| Crystal | Symmetry | System | Theory | Remark | Result |
|---|---|---|---|---|---|
| N1 V2 | P-31m, trigonal | Sn diffusing by the vacancy mechanism, substitutional on the V site, paired with a V vacancy, chemical potentials limited by the elemental phases or spontaneous vacancy formation, competing compounds neglected | PBEsol on r²SCAN geometries | the same calculation in r2SCAN missed its lab check; diffusion in real samples may be far faster | V-rich activation energy for diffusion via equilibrium vacancies 5.29 eV; N-rich activation energy for diffusion via equilibrium vacancies 3.61 eV |
| Si2 W1 | I4/mmm, tetragonal | Y diffusing by the vacancy mechanism, at a W lattice site with a paired W vacancy, rich limits bounded by the pure elements or by spontaneously forming vacancies, no competing compounds included | RPBE on r²SCAN geometries | the same calculation in r2SCAN missed its lab check; may not be converged with the cell's size; an upper bound; diffusion in real samples may be far faster | W-rich activation energy for diffusion via equilibrium vacancies 8.32 eV; Si-rich activation energy for diffusion via equilibrium vacancies 7.41 eV |